Within DFT-r2SCAN, palmierite-type V$_{2}$Sr$_{3}$O$_{8}$ is found to have a density of 4.48 g/cm³, an energy above competing phases of -90 meV/atom and a cohesive energy of 6.01 eV/atom.

Al$_{4}$Ga$_{6}$BeMg$_{4}$Te$_{20}$ [C2, no. 5] was studied in DFT-r2SCAN, where its density equals 4.73 g/cm³, its energy above competing phases equals 6 meV/atom and its cohesive energy equals 3.10 eV/atom.

RhAsSe [R$\bar{3}$, no. 148] was studied in r2SCAN+rVV10, where its density equals 8.10 g/cm³, its energy above competing phases equals 62 meV/atom and its cohesive energy equals 4.48 eV/atom. Measurements on RhAsSe (pyrite-type derivative) find a density of 8.16 g/cm³ (298 K, X-ray density).

alpha-Ga$_{5}$Fe$_{6}$ was studied in DFT-r2SCAN, where its density equals 7.84 g/cm³, its energy above competing phases equals 11 meV/atom, its cohesive energy equals 3.94 eV/atom and its states at Fermi level equals 0.41 per eV per atom.